Computed values

| formula | space group | case | theory | remark | result |
|---|---|---|---|---|---|
| Zn<sub>3</sub>In | - | (001) thin film, ≈8-Å-thick layer | rMS-RPBEl | - | theoretical bandgap 0.00 eV |
| Sn2As2Te5 | P-3m1 | - | r2SCAN+rVV10 | - | unit-cell parameter a 4.229 Å; c lattice constant 17.22 Å |
| ZrNi8Zn3 | P3m1 | neutral Zn vacancy (next to 12 Ni and 4 Zn), 36-atom cell, from the pure elements | SevenNet-0 (machine-learned potential) | - | defect formation enthalpy ΔH<sub>f</sub> 1.83 eV |
| Mg2Pd3Zn | P4/mmm | (110) surface, 8.4 Å film | DFT (LDA) | doubtful: it includes the strain energy of another functional's geometry | surface energy σ 1.52 J m⁻² |
| Hf<sub>3</sub>P | Cmcm | - | SOGGA | doubtful: it includes the strain energy of another functional's geometry | enthalpy of formation -0.85 eV/atom |
| SrAu<sub>6</sub>Si | R-3m | (10-10)-oriented surface, 5.8 Å slab | MACE-MPA-0 (machine-learned potential) | - | surface energy σ 0.54 J m⁻² |
| Pd<sub>9</sub>GaSn<sub>2</sub> | I4mm | - | DFT (LDA) | - | density of states within about 0.4 eV of the Fermi energy 0.420 states/eV per atom |
| Y2Cu4SnGe3 | C222 | Zn substituting for Cu (site 3 of 3), 1 in 12 | hybrid DFT (HSE06) | - | substitution energy 0.33 eV |
| In<sub>3</sub>Ga<sub>3</sub>SSe<sub>5</sub> | Cm | - | r2SCAN+rVV10 | - | m<sub>e</sub>* 0.15 m_0 |
| Ta<sub>2</sub>W<sub>5</sub> | R-3m | (0001)-oriented surface, 6.4 Å slab | DFT (LDA) | doubtful: it includes the strain energy of another functional's geometry | surface energy σ 3.93 J m⁻² |
| ScPdGa | P-6m2 | (11-20)-oriented surface, 13.1 Å slab | HSEsol | doubtful: it includes the strain energy of another functional's geometry | surface energy σ 1.77 J m⁻² |
| Mg<sub>2</sub>Au<sub>2</sub>Ag<sub>3</sub> | C2/m | (001)-oriented surface, 12.9 Å slab | AM05 | - | density of states within about 0.2 eV of the Fermi energy 0.362 states/eV per atom |
| CuPS<sub>3</sub> | C2/m | - | DFT (PBEsol) | - | enthalpy of formation -0.21 eV/atom |
| Hf<sub>3</sub>CoSi<sub>3</sub> | C2/m | - | AM05 | doubtful: the average over energy may be far from the value at the Fermi level itself, and can even change the other way | density of states within about 0.4 eV of the Fermi energy 0.506 states/eV per atom |
| Sr<sub>2</sub>PtLi | Cm | - | DFT (r2SCAN) | - | cell volume per atom 32.8 A^3/atom |
| LaCuGa | P31m | neutral Ga vacancy (VGa), 27-atom supercell, referenced to the pure elements | PET-OMat-S (machine-learned potential) | - | defect formation enthalpy ΔH<sub>f</sub> 1.59 eV |
| ordered In<sub>0.5</sub>Al<sub>0.5</sub>P<sub>0.5</sub>Sb<sub>0.5</sub> | Pmc2<sub>1</sub> | - | DFT (r2SCAN) | - | unit-cell parameter a 4.194 Å; unit-cell parameter b 7.366 Å; c lattice constant 7.025 Å |
| Fe<sub>3</sub>NiGa<sub>12</sub> | Amm2 | - | DFT (PBEsol) | - | cell volume per atom 15.4 A^3/atom |
| Y<sub>3</sub>ScIn<sub>4</sub>N<sub>8</sub> | Cm | Ti at the In position (TiIn) (site 3 of 4), substitution level 1/8 | MACE-MPA-0 (machine-learned potential) | - | substitution energy -3.31 eV |
| PtCu<sub>6</sub> | I4/mmm | (001)-oriented surface, 11.4 Å slab | HISS | - | WF 4.24 eV |
| Ti<sub>3</sub>Mn<sub>8</sub>Ga | P3m1 | Mg at the Ti position (MgTi) (next to 12 Mn and 4 Ti), substitution level 1/9 | r2SCAN+rVV10+SOC | - | density of states within about 0.4 eV of the Fermi energy 1.000 states/eV per atom |
| La<sub>4</sub>N<sub>2</sub>O<sub>3</sub> | C2/m | (010)-oriented surface, 5.5 Å slab | EV93 | - | ionization energy 2.51 eV |
| MgMnRhPt | - | (110) thin film, roughly 9 Å in thickness, outermost Mg sites occupied by Cd | HISS | - | density of states within about 0.2 eV of the Fermi energy 0.233 states/eV per atom; spin polarisation near the Fermi level -32.88 %; maximum local spin moment 4.451 μB |
| CaAg<sub>5</sub>F<sub>8</sub> | I-4 | Cu at the Ag position (CuAg) (4-fold site), substitution level 1/10 | DFT (PBEsol) | doubtful | total spin moment m<sub>s</sub> of the cell 0.011 μB; spin polarisation near the Fermi level 1.98 % |
| CaPb<sub>2</sub>Te<sub>3</sub> | - | (010) thin film, roughly 10 Å in thickness, outermost Ca sites occupied by Ba | hybrid DFT (HSE06) | - | theoretical minimum vertical band gap 1.703 eV |
| ordered CuIn<sub>0.5</sub>Al<sub>0.5</sub>Te<sub>2</sub> | I-4 | (100)-oriented surface, 6.1 Å slab | DFT (r2SCAN) | - | surface energy σ 0.55 J m⁻² |
| Pt8Ag | I4/mmm | neutral B interstitial, 27-atom cell, Pt-rich | vdW-DF3-opt2 | doubtful: it includes the strain energy of another functional's geometry | defect formation enthalpy ΔH<sub>f</sub> -0.36 eV |
| CdSnAs2 | P-4m2 | neutral Cd-on-As antisite, 32-atom cell, from the pure elements | SevenNet-l3i5 (machine-learned potential) | - | defect formation enthalpy ΔH<sub>f</sub> 1.11 eV |
| CsZnInP2 | C2/m | (010) surface, 8.3 Å film | r2SCAN+D3(BJ)-ATM | - | ionization energy 3.80 eV |
| ZrSn<sub>3</sub>TeS<sub>7</sub> | Pm | - | HSE06+D3(BJ) | - | density of states within about 0.4 eV of the Fermi energy 0.086 states/eV per atom |
| ordered InAs<sub>0.2</sub>Sb<sub>0.8</sub> | C2/m | neutral Sb vacancy (VSb) (site 2 of 2), calculated in a cell of 30 atoms | DFT (PBEsol) | - | mean outward displacement of first-shell atoms from the defect site -0.174 Å; maximum change in position of a host atom 1.238 Å |
| MnPt4Pd3 | I4/mmm | neutral Mn vacancy, 32-atom cell, from the pure elements | DFT (PBEsol) | - | defect formation enthalpy ΔH<sub>f</sub> 2.26 eV |